HSE06 run on CsPdBr₃ (110) surface (space group No. 15), t_film = 6.3 Å finished: electron affinity (EA) = 3.56 eV
r²SCAN run on Na2AgSbBr6 (space group R3), neutral Br vacancy (site 2 of 2), 30-atom cell, from the pure elements finished: formation energy E_f = 2.48 eV
SevenNet-0 (machine-learned potential) run on RuCu3Al8 (space group C222), neutral Al vacancy (next to 11 Al and 4 Cu), 36-atom cell, from the pure elements (remark: doubtful: it relaxed to a cell whose proportions differ from the given one's by over 8%) finished: formation energy E_f = 0.63 eV
r2SCAN+rVV10 run on W₄Ni₃ (010) surface (space group No. 8), t_film = 4.0 Å (remark: doubtful: the cell's symmetry or starting geometry may have kept it from a lower structure) finished: WF = 4.48 eV
r²SCAN run on BaV2F6 (space group P-31m) (remark: not the ground state) finished: cell volume per atom = 16.2 Å³/atom
r²SCAN run on TiRhAs (space group No. 216) finished: effective mass of electrons = 0.62 m_0
optB88-vdW run on BaPd₆Si₄ (space group No. 187), v_Pd (q = 0) (11-fold site), 33 atoms/cell finished: electronic DOS in a window of about ±0.4 eV centered on the Fermi energy = 0.416 states/eV per atom
MACE-MPA-0 (machine-learned potential) run on YAlCO (space group No. 186), v_O (q = 0), 32-atom cell, μ_i = μ_i(pure element) finished: formation energy E_f = 6.28 eV